Calculated properties

Calculations on the (100) surface of Y3InS in Cmcm (3.9 Å film) with r²SCAN yield a mean density of states in a window of roughly ±0.2 eV centred on EF of 1.011 states/eV per atom.